formula & system & method & remark & result \\
\hline
gas-phase reaction Zn(NEt2)2 + H2O → Zn(NEt2)(OH) + HNEt2 & - & CCSD(T)//PBE0-D3(BJ) & not checked against measurements & ΔrH(298 K) -6.7 kJ/mol \\
gas-phase reaction cyclo[C(CH2CH3)(SiI3)CHCHCHCH] → cyclo[CHCHCHCHCI(CH2CH3)] + SiI2 & - & ωB97M(2)//PBE0-D3(BJ) & not checked against measurements & heat of reaction, ΔH, at 298 K 277.6 kJ/mol \\
gas-phase reaction AlH2(CH2CHCH2) → AlH2 + CH2CHCH2 & - & ωB97M(2)//PBE0-D3(BJ) & not checked against measurements & heat of reaction, ΔH, at 298 K 296.7 kJ/mol \\
gas-phase reaction B(tBu)3 → BH(tBu)2 + Me2C=CH2 & - & CCSD(T)//PBE0-D3(BJ) & not checked against measurements & ΔrH(298 K) 37.1 kJ/mol \\
gas-phase reaction Al(N(CH3)2)2(Me-amd) → Al(CH3NCH2)(N(CH3)2)(Me-amd) + H & Me-amd: N,N'-dimethylacetamidinate & r²SCAN-D4//PBE0-D3(BJ) & not checked against measurements & heat of reaction, ΔH, at 298 K 351.5 kJ/mol \\
gas-phase reaction CH3NHCH2CH2N(CH3)CH3 → CH3N(CH3)CHCH2 + CH3NH2 & - & CCSD(T)//PBE0-D3(BJ) & not checked against measurements & heat of reaction, ΔH, at 298 K 42.6 kJ/mol \\
gas-phase reaction InMe2(OtBu) → InMe2(OH) + Me2C=CH2 & - & ωB97M(2)//PBE0-D3(BJ) & not checked against measurements & ΔrH(298 K) 61.9 kJ/mol \\
the gas-phase reaction AlHMe2 + HF → AlMe2F + H2 & - & ωB97M(2)//PBE0-D3(BJ) & - & ΔrH(298 K) -181.3 kJ/mol \\
gas-phase protolysis Pt(MeCp)(CH3)3 + HCl → Pt(MeCp)(CH3)2Cl + CH4 & - & PBE0-D3(BJ)//ωB97X-D3(BJ) & the same calculation in ωB97M-V missed its lab check on transition metals' reaction enthalpies & reaction enthalpy ΔHr (298 K) -76.7 kJ/mol \\
gas-phase reaction BH2(nPr) → BH + C3H8 & - & ωB97M(2)//PBE0-D3(BJ) & not checked against measurements & ΔrH(298 K) 357.0 kJ/mol \\
the gas-phase reaction Mo(acac)3 + H2 → MoH(acac)2 + Hacac & acac: acetylacetonato & r²SCAN-D4//PBE0-D3(BJ) & not checked against measurements & ΔrH(298 K) 195.9 kJ/mol \\
insertion reaction HfF4 + SiCl2 → Hf(SiCl2F)F3 in the gas phase & - & r²SCAN-D4//ωB97X-D3(BJ) & the same calculation in ωB97M-V missed its lab check on transition metals' reaction enthalpies & reaction enthalpy ΔHr (298 K) -70.4 kJ/mol \\
insertion reaction TiCl4 + SiH2 → Ti(SiH2Cl)Cl3 in the gas phase & - & PW6B95-D3(BJ)//ωB97X-D3(BJ) & the same calculation in ωB97M-V missed its lab check on transition metals' reaction enthalpies & reaction enthalpy ΔHr (298 K) -165.5 kJ/mol \\
gas-phase oxidative addition WCp2 + SiH2Cl2 → WH(SiHCl2)Cp2 & - & PBE0-D3(BJ)//ωB97X-D3(BJ) & the same calculation in ωB97M-V missed its lab check on transition metals' reaction enthalpies; strong spin-orbit coupling is left out & reaction enthalpy ΔHr (298 K) -235.5 kJ/mol \\
the gas-phase ligand exchange SnCl2 + BH3 → SnHCl + BH2Cl & - & CCSD(T)//ωB97X-D3(BJ) & not checked against measurements & reaction enthalpy ΔHr (298 K) 50.8 kJ/mol \\
the gas-phase silylation RhCp(CO)2 + SiH4 → Rh(SiH3)(CO)2 + CpH & - & PBE0-D3(BJ)//ωB97X-D3(BJ) & not checked against measurements & reaction enthalpy ΔHr (298 K) 122.0 kJ/mol \\
gas-phase formation of CoCl(CO)3 and CH3CHCH2 from Co(CH2CHCH2)(CO)3 and HCl by protonolysis & - & PW6B95-D3(BJ)//ωB97X-D3(BJ) & the same calculation in ωB97M-V missed its lab check on transition metals' reaction enthalpies & reaction enthalpy ΔHr (298 K) -77.2 kJ/mol \\
gas-phase reaction Al(CH3CH(CH3)O)(C2H5)2 → Al(C2H5)2 + CH3CH(CH3)O & - & r²SCAN+rVV10//PBE0-D3(BJ) & not checked against measurements & heat of reaction, ΔH, at 298 K 465.4 kJ/mol \\
gas-phase reaction Al(CH2CHCH2)I2 → Al(CH2CHCH)I + HI & - & PBE0-D3(BJ) & not checked against measurements & heat of reaction, ΔH, at 298 K 237.4 kJ/mol; entropy change on reaction at a temperature of 298 K and a pressure of 1 bar 133 J/(mol K) \\
gas-phase reaction Ge2H6 + H2O → GeH3(OH) + GeH4 & - & CCSD(T)//PBE0-D3(BJ) & not checked against measurements & ΔrH(298 K) 14.5 kJ/mol \\
gas-phase reaction CdH2 → Cd + H2 & - & ωB97M-V//PBE0-D3(BJ) & not checked against measurements; unsure, as CCSD(T) disagrees & ΔrH(298 K) -38.6 kJ/mol; Gibbs energy change on reaction at 298 K and 1 bar -65 kJ/mol; Gibbs energy change on reaction at 500 K and 1 bar -84 kJ/mol; Gibbs energy change on reaction at 700 K and 1 bar -103 kJ/mol \\
the gas-phase abstraction MoCl5 + SiH3 → MoCl4 + SiH3Cl & - & ωB97M-V//ωB97X-D3(BJ) & this method missed its lab check on transition metals' reaction enthalpies & reaction enthalpy ΔHr (298 K) -302.8 kJ/mol; Gibbs free energy of reaction at 100 °C and 1 bar -301.8 kJ/mol; Gibbs free energy of reaction at 200 °C and 1 bar -301.0 kJ/mol; Gibbs free energy of reaction at 300 °C and 1 bar -300.0 kJ/mol; Gibbs free energy of reaction at 400 °C and 1 bar -299.0 kJ/mol \\
gas-phase reaction SnH3(OEt) → SnH2 + EtOH & - & ωB97M-V//PBE0-D3(BJ) & not checked against measurements & ΔrH(298 K) 92.4 kJ/mol; Gibbs energy change on reaction at 298 K and 1 bar 48 kJ/mol; Gibbs energy change on reaction at 500 K and 1 bar 16 kJ/mol; Gibbs energy change on reaction at 700 K and 1 bar -15 kJ/mol \\
gas-phase reaction Al(CH3CH(CH2)CH3)2Br → Al(CH3CH(CH2)CH3)(CH3CHCH2)Br + CH3 & - & optB88-vdW//PBE0-D3(BJ) & not checked against measurements & heat of reaction, ΔH, at 298 K 301.2 kJ/mol \\
metathesis reaction RuCl2(CO)3 + Si2H6 → RuHCl(CO)3 + SiH3SiH2Cl in the gas phase & - & PBE0-D3(BJ)//ωB97X-D3(BJ) & not checked against measurements & reaction enthalpy ΔHr (298 K) -68.5 kJ/mol \\
gas-phase oxidative addition IrCp + SiH2Cl2 → IrH(SiHCl2)Cp & - & ωB97M-V//ωB97X-D3(BJ) & this method missed its lab check on transition metals' reaction enthalpies; strong spin-orbit coupling is left out & reaction enthalpy ΔHr (298 K) -354.9 kJ/mol; Gibbs free energy of reaction at 100 °C and 1 bar -282.0 kJ/mol; Gibbs free energy of reaction at 200 °C and 1 bar -262.1 kJ/mol; Gibbs free energy of reaction at 300 °C and 1 bar -242.4 kJ/mol; Gibbs free energy of reaction at 400 °C and 1 bar -222.7 kJ/mol \\
gas-phase reaction Ge(OEt)4 + HF → GeF(OEt)3 + EtOH & - & CCSD(T)//PBE0-D3(BJ) & not checked against measurements & ΔrH(298 K) -13.9 kJ/mol \\
gas-phase reaction Zn(C2H5)I → ZnI + C2H5 & - & ωB97M-V//PBE0-D3(BJ) & not checked against measurements & heat of reaction, ΔH, at 298 K 275.1 kJ/mol \\
gas-phase reaction IrF6 + NH3 → IrF5(NH2) + HF & - & ωB97M-V//PBE0-D3(BJ) & not checked against measurements; a ground state's spin is unsure & ΔrH(298 K) -72.9 kJ/mol; Gibbs energy change on reaction at 298 K and 1 bar -78 kJ/mol; Gibbs energy change on reaction at 500 K and 1 bar -82 kJ/mol; Gibbs energy change on reaction at 700 K and 1 bar -87 kJ/mol \\
gas-phase reaction SnH3(OtBu) → SnH2 + tBuOH & - & ωB97M(2)//PBE0-D3(BJ) & not checked against measurements & ΔrH(298 K) 96.3 kJ/mol \\
metathesis reaction BCl3 + SiH2Cl2 → BHCl2 + SiHCl3 in the gas phase & - & PBE0-D3(BJ)//ωB97X-D3(BJ) & not checked against measurements & reaction enthalpy ΔHr (298 K) -18.5 kJ/mol \\
the gas-phase reaction WO(OiPr)4 → WO(OH)(OiPr)3 + propene & - & PBE0-D3(BJ) & not checked against measurements & ΔrH(298 K) 83.0 kJ/mol; reaction entropy at a temperature of 298 K and a pressure of 1 bar 187 J/(mol K) \\